Computed values

crystal & symmetry & case & theory & remark & shortest Cu–Cu bond length at peak stress among bonds present in the unstrained crystal [Å] & length of the longest original Cu–Cu bond at the stress maximum [Å] \\
\hline
Cu & Fm$\bar{3}$m & relaxed [111] tensile loading at a fixed hydrostatic pressure of 8 GPa, with the pressurized crystal as the stress and strain reference & DFT-r2SCAN & past the first instability in r2SCAN & 2.4 & 2.90 \\